Computed values

Compound; Symmetry; System; Functional; Result
trigonal InTiHfN; P-3m1; neutral Ti-on-In antisite defect (Ti_In), 32-atom simulation cell; N12; density of states within about 0.4 eV of the Fermi energy 0.560 states/eV per atom
hexagonal MoNb3N4; P-6m2; -; DFT-PBEsol; density of states within about 0.4 eV of the Fermi energy 0.324 states/eV per atom
delta-Pd2Al3; P-3m1; Ag substituting for Pd, 1 in 18; DFT-HSE06; density of states within about 0.4 eV of the Fermi energy 0.201 states/eV per atom
MnFeGe; P-62m; -; AM05; "density of states within about 0.4 eV of the Fermi energy 0.830 states/eV per atom; spin polarisation of the electronic states near the Fermi level -15.19 %; maximum site-projected spin moment 2.910 μ_B"
hexagonal Cu2Co5Ru; P-6m2; -; WC; "density of states within about 0.4 eV of the Fermi energy 1.006 states/eV per atom; spin polarisation of the electronic states near the Fermi level -40.29 %; maximum site-projected spin moment 1.614 μ_B"
VRh2Ga; P4/mmm; -; DFT-r2SCAN; density of states within about 0.4 eV of the Fermi energy 0.640 states/eV per atom
tetragonal Au2CaSr2; P4/mbm; Sc substitutional on Ca (Sc_Ca), 1/6 substitution; DFT (LDA); density of states within about 0.4 eV of the Fermi energy 0.633 states/eV per atom
monoclinic MgCaBa; C2/m; -; DFT-HSE06; density of states within about 0.4 eV of the Fermi energy 0.995 states/eV per atom
cubic AgPt4La; F-43m; Cd substitutional on Ag (Cd_Ag), 1/4 substitution; DFT-r2SCAN; density of states within about 0.4 eV of the Fermi energy 0.529 states/eV per atom
ScPdIn2; C2/m; Sn substituting for In (12-fold site), 1 in 16; DFT-HSE06; density of states within about 0.4 eV of the Fermi energy 0.451 states/eV per atom
orthorhombic GaIr3Y2Si4; C222; Al substitutional on Si (Al_Si) (site 3 of 3), 1/12 substitution; DFT-PBEsol; density of states within about 0.4 eV of the Fermi energy 0.477 states/eV per atom
tetragonal ordered Ta0.5Nb0.5Al; P4/mmm; W substitutional on Ta (W_Ta), 1/8 substitution; DFT-r2SCAN; density of states within about 0.4 eV of the Fermi energy 0.462 states/eV per atom
AgCu; R-3m; Ni substituting for Cu (site 2 of 3), 20% Ni; DFT (LDA); "density of states within about 0.4 eV of the Fermi energy 0.459 states/eV per atom; spin polarisation of the electronic states near the Fermi level -9.12 %; total magnetization of the cell 0.163 μ_B; maximum site-projected spin moment 0.169 μ_B"
La2AuIn8; P4/mmm; Pt substituting for Au, 1 in 4; r2SCAN+SOC; density of states within about 0.4 eV of the Fermi energy 0.418 states/eV per atom
orthorhombic PtCoW; Imm2; neutral W-on-Pt antisite defect (W_Pt), 27-atom simulation cell; DFT-PBEsol; density of states within about 0.4 eV of the Fermi energy 0.876 states/eV per atom
monoclinic ordered Hf0.5Zr0.5TiCN; C2/m; -; DFT-PBEsol; "density of states within about 0.4 eV of the Fermi energy 0.323 states/eV per atom; Voigt–Reuss–Hill shear modulus 186.9 GPa; Young's modulus (Voigt–Reuss–Hill average) 453.1 GPa; highest Γ-point phonon frequency of the simulation cell 700.9 cm^-1; mixing energy relative to HfTi3C2N2 and HfZr3C2N2 in the R-3m structure 39.82 meV/atom; Voigt-Reuss-Hill Poisson ratio ν_VRH 0.212"